Simulation summary

Formula & Case & Method & Remark & Result \\
\hline
AlCl3 adsorbed on bare TiN(100) & coverage 0.86 per nm², intact & rev-vdW-DF2 & the same calculation in r2SCAN+rVV10 missed its lab check & adsorption energy using one-half the total energy of free Al2Cl6 as the zero -2.01 eV \\
AlMe3 adsorbed on bare amorphous HfO2 & intact molecule, surface coverage 0.84 nm^-2 & ωB97M-V//r2SCAN+rVV10 & not checked against measurements; one small patch, and a learned potential made the glass & adsorption energy relative to ½ Al2Me6 -2.11 eV \\
clean GaAs(111)B-2×2 & reaction GaCH3(g) → GaCH3* (adsorption of a growth species), 1.66 nm² cell & rev-vdW-DF2//r2SCAN+rVV10 & not checked against measurements; a bond of the slab itself opens & ΔE_ads (negative when energetically favorable) -1.63 eV \\
F adatom on the mixed Al/Ni-terminated NiAl(110) surface & 1.4 F/nm², most stable site & r2SCAN+rVV10 on rescaled rev-vdW-DF2 geometries & the same calculation in rev-vdW-DF2 missed its lab check on pure metals; has an imaginary mode, so a lower structure may lie near & adsorption energy (F taken from gaseous HF minus ½ H2, negative if exothermic) -1.05 eV \\
one O2 molecule on free-standing single-layer graphene with one O-substituted nanopore (six C atoms of one ring removed, 6 edge C → O) & - & HSE06-D3(BJ) on r2SCAN+rVV10 geometries & r2SCAN+rVV10 missed its lab check on the few such cases measured & adsorption energy (in its physisorption well on the way out, negative if bound) -0.096 eV; adsorption energy (in its physisorption well on the way in, negative if bound) -0.075 eV; E(in-pore minimum) − E(sheet) − E(free gas) -0.095 eV \\
one O2 molecule on free-standing monolayer 1H-WS2 with two S vacancies, one in each face and as close as they can be & - & r2SCAN+rVV10 & r2SCAN+rVV10 missed its lab check on the few such cases measured; the molecule can also react with the sheet & physisorption energy (negative if bound) -0.168 eV \\
AlCl3 on 4H-polytype SiC(0001) whose top Si atoms each carry one H & intact molecule, surface coverage 1.02 nm^-2 & rev-vdW-DF2//r2SCAN+rVV10 & not checked against measurements & adsorption energy using one-half the total energy of free Al2Cl6 as the zero 0.20 eV \\
one N2 molecule on free-standing pristine monolayer 1H-MoS2 & - & r2SCAN+rVV10 & r2SCAN+rVV10 missed its lab check on the few such cases measured & physisorption energy (negative if bound) -0.091 eV \\
clean InP(110) slab & reaction GaCl(g) → GaCl* (adsorption of a growth species), in-plane supercell area of 1.47 nm² & HSE06-D3(BJ)//r2SCAN+rVV10 & not checked against measurements & adsorption energy (negative if bound) -1.59 eV \\
P adatom on the mixed Ni/Si-terminated NiSi(010) surface & axes b < a < c, 1.7 P atoms/nm², most stable site & rev-vdW-DF2 & this method missed its lab check on pure metals & binding energy of P to the surface with respect to gaseous PH3 minus 3/2 H2 (negative when exothermic) -1.43 eV \\
AlMe3 adsorbed on AlN(0001), with OH on three in four of the top Al atoms and H2O on the rest & intact molecule, surface coverage 1.00 nm^-2 & HSE06-D3//r2SCAN+rVV10 & not checked against measurements; the slab has an unscreened polarization field; the surface is metastable, as it has a lower form & adsorption energy relative to ½ Al2Me6 -0.87 eV \\
AlMe2Cl adsorbed on bare Si0.5Ge0.5(100), with buckled dimers (p(2×2)) & intact molecule, surface coverage 0.82 nm^-2 & r2SCAN+rVV10 & this method missed its lab check; one random arrangement of the alloy; at best metastable, as a reacted form is lower in r2SCAN+rVV10 & adsorption energy referenced to ½ [Me2AlCl]2 -1.11 eV \\